| crystal | space group | case | theory | remark | electron work function [eV] |
|---|---|---|---|---|---|
| TaNb2W2Mo | - | (100) slab, thickness: approx. 10 Å, indexing: ordered cell, substitution: Al for outermost Mo | HSE06 hybrid DFT | - | 3.7 |
| In3GaAs2Sb2(100) | C2/m | d_slab = 6.7 Å | DFT (PBEsol) | doubtful | 4.2 |
| Y3PtAl3Ge2(10-10) | P-62m | d_slab = 12.0 Å | DFT-LDA | - | 2.8 |
| Ag2TcBr6 | R-3 | sheet, 2 layers | HSE06 hybrid DFT | doubtful: the cells may be in different spin or electronic states, so their differences needn't come from the stated change | 6.4 |
| BaPd2Ag4(100) | I4/mmm | d_slab = 7.0 Å | SG4 | - | 3.6 |
| IrRh3 | Pmmm | (110) surface, 10.9 Å film | WC | - | 5.4 |
| Ti2TaAl3 | Cmmm | (010) surface, 17.8 Å film | r²SCAN+SOC | - | 4.0 |
| FeRhS4(010) | P21/c | d_slab = 11.0 Å | v2-sregTM | - | 4.8 |
| Sc2FeAg | P4/mmm | (110) surface, 4.4 Å film | DFT-LDA | doubtful | 3.3 |
| BiSb3Te6(100) | Imm2 | d_slab = 8.7 Å | HSE12s | - | 4.4 |
| MgNiSn2(100) | Cmmm | d_slab = 6.9 Å | r2SCAN meta-GGA | - | 4.3 |
| CrMnIrSi | F-43m | (110) surface, 4.1 Å film | HSEsol | - | 4.4 |
| InBiS2 | - | (100) slab, thickness: approx. 12 Å, indexing: ordered cell, substitution: Se for outermost S | HISS+SOC | doubtful | 4.8 |
| BiMnSe3(010) | P21/m | d_slab = 7.3 Å | DFT (PBEsol) | - | 4.6 |
| TiVGe(100) | P4/nmm | d_slab = 10.6 Å | HSE06 hybrid DFT | - | 4.1 |
| NiTa2Se6 | - | P substituting for Se (site 2 of 3) in a sheet, 1 in 18 | DFT (PBEsol) | doubtful | 5.3 |
| HfTa2TiSe8 | Cm | nanosheet, layer count 1 | DFT-LDA | - | 5.2 |
| NiAl2 | - | (100) slab, ≈13-Å-thick layer, film plane {111} in the underlying cubic frame, outermost Al exchanged for Ga | DFT (PBEsol) | - | 4.5 |
| VAu3(110) | P4/nmm | d_slab = 11.0 Å | r2SCAN meta-GGA | - | 4.8 |
| MgW4Ir5(110) | P4/mmm | d_slab = 5.9 Å | vdW-DF2 | - | 4.3 |
| PtNi3(010) | C2/m | d_slab = 3.9 Å | HSE06 hybrid DFT | - | 4.4 |
| PdNi3(010) | C2/m | d_slab = 5.2 Å | r2SCAN meta-GGA | - | 4.3 |
| Co2NiSi3 | - | (11-20) slab, thickness ≈ 8 Å, indexed as {110} in the underlying cubic cell | r2SCAN meta-GGA | - | 4.9 |
| Y4AlSe2(110) | Cmcm | d_slab = 7.6 Å | r²SCAN+SOC | - | 3.2 |